DFT results

Task: estimate the MACE-MPA-0 (machine-learned potential) result for orthorhombic KNaMgSiS$_4$ (I222) (remark: doubtful: the cell and its end members may not have kept one structure).
Answer: energy of mixing ΔE$_{mix}$ (reference states: Na$_2$MgSiS$_4$ and K$_2$MgSiS$_4$, both in space group I$\bar{4}$2m) 5.670 meV atom⁻¹